First-principles data

monoclinic NiPSe3 in C2/m, monoclinic (at 300 K) was studied in r2SCAN+rVV10, where its lattice thermal conductivity κ_L in the a direction equals 11 W/(m·K), its lattice thermal conductivity along the b axis equals 10 W/(m·K) and its lattice thermal conductivity along the c axis equals 2.3 W/(m·K).
Within r2SCAN+rVV10, rhombohedral KNdS2 in R-3m, rhombohedral (at 600 K) is found to have a κ_lat of 2.1 W/(m·K), a κ_lat without phonon-isotope scattering of 2.1 W/(m·K), a lattice thermal conductivity κ_L for 100 nm grains of 1.7 W/(m·K), a lattice contribution to the thermal diffusivity of 1.4 mm²/s, a C_V per unit volume of 1.49 MJ/(m³ K) and a heat-capacity-weighted anharmonic phonon linewidth as a percentage of frequency of 3.6.
Within r2SCAN, tetragonal ScTiO in P4/nmm, tetragonal is found to have a nearest-neighbour Sc–O distance of 2.19 Å and a nearest-neighbour Ti–O distance of 2.19 Å.
Eu(SeO3)Cl in Pnma was studied in r2SCAN, where its energy above the hull (EAH) equals 0.0 meV/atom, its cohesive energy equals 4.34 eV/atom and its mass density equals 4.49 g/cc.
Sn3SeS3 in P21/m was studied in HSE06+SOC, where its intrinsic σ/τ along the most conductive axis at 300 K equals 0.067 ×10¹⁸ per Ω m s, its intrinsic σ/τ along the most conductive axis at 600 K equals 0.86 ×10¹⁸ per Ω m s, its intrinsic σ/τ along the most conductive axis at 900 K equals 2.6 ×10¹⁸ per Ω m s, its electrical conductivity divided by relaxation time (undoped, second-best conducting axis, 300 K) equals 0.037 ×10¹⁸ per Ω m s, its electrical conductivity divided by relaxation time (undoped, second-best conducting axis, 600 K) equals 0.66 ×10¹⁸ per Ω m s and its electrical conductivity divided by relaxation time (undoped, second-best conducting axis, 900 K) equals 2.4 ×10¹⁸ per Ω m s.
Within r2SCAN, Heusler Cu2ZrAl is found to have a critical temperature T_c (Coulomb pseudopotential μ* = 0.10) of 0.36 K and a critical temperature T_c (Coulomb pseudopotential μ* = 0.16) of 0.00 K.
Within r2SCAN+U and HSE06, NiTeO3 in Pnma is found to have an electronic dielectric constant of 5.04, an ionic dielectric constant of 10.5, a refr. index of 2.24, a double refraction of 0.156, a normal-incidence reflectance below the band gap of 0.147 and an optical polarizability of 8.04 Å³ per formula unit.
Electrons in the conduction band of monoclinic AgGeNbO5 in C2/c, monoclinic was studied in HSE06+SOC, where its thermopower at 600 K for a doping level of 1e+18 cm⁻³ equals -652 uV/K, its thermopower at 600 K for a doping level of 1e+19 cm⁻³ equals -455 uV/K, its thermopower at 600 K for a doping level of 1e+20 cm⁻³ equals -267 uV/K and its thermopower at 600 K for a doping level of 1e+21 cm⁻³ equals -119 uV/K.